{"formula": "α-quartz silicon dioxide", "case": "Si-site Cu (Cu_{Si}), q = -1, S = 1, approximate C2 symmetry", "xc": "HSE", "total net spin on copper atoms [electrons]": 1.15, "total net spin on oxygen atoms [electrons]": 0.82, "total net spin on silicon atoms [electrons]": 0.03}